{"formula": "Be9Si3N10", "sg": "Pm", "xc": "r2SCAN meta-GGA", "ion-clamped dielectric constant (r²SCAN)": 4.34}
{"formula": "MoB2S4", "sg": "P3", "xc": "r2SCAN+rVV10", "ρ [g/cm3]": 3.61, "ΔE vs. competing phases [meV atom⁻¹]": 22, "cohesive energy Ec [eV/atom]": 5.10}